Q: What does r²SCAN give for low-density amorphous InGaZnO4 (mass density 5.24 g/cm³) containing an F_i defect (fluoride site at q = -1, bond lengths F–Ga 2.00 Å and F–In 2.13 Å, EF at the CBM, referenced to ½F2) (remark: a learned potential made the glass; not checked against measurements; one site in one model)?
A: The defect formation energy E^f[X^q] for q = -1 is -3.50 eV.

Task: estimate the RPBE//rev-vdW-DF2 result for adsorbed CF3CO on Ru(0001) (remark: the same calculation in rev-vdW-DF2 missed its lab check).
Answer: ΔE_form (ref. H2O(g), CH4(g), HF(g), H2(g)) 5.00 eV

Task: estimate the r2SCAN+rVV10//rev-vdW-DF2 result for adsorbed CH on Mo(111) (remark: the same calculation in rev-vdW-DF2 missed its lab check).
Answer: formation energy referenced to gas-phase CH4 and H2 0.63 eV